Computed values

The band of the O-H stretch of weakly hydrogen-bonded OH bonded to Si (one mode per cell) at the reacting site after the step O-H* + (O)2Hf(C5H5)(NMe2)* → (O)3Hf(C5H5)* + HNMe2 (earlier: HfCp(NMe2)3 binds at O-H and loses NMe2 as HNMe2, then the grafted group loses NMe2 as HNMe2 to another O-H) on amorphous SiO2 surface with 4.1 OH groups per nm² (A_cell = 1.5 nm²) was studied in r²SCAN+rVV10 (remark: one small patch, and a learned potential made the glass; the product may have lower forms), where its average bond length for the stretching mode equals 0.962 Å, its Cartesian interatomic force constant along the bond equals 49.5 eV/Å² and its hydrogen-to-oxygen distance in the hydrogen bond equals 2.36 Å.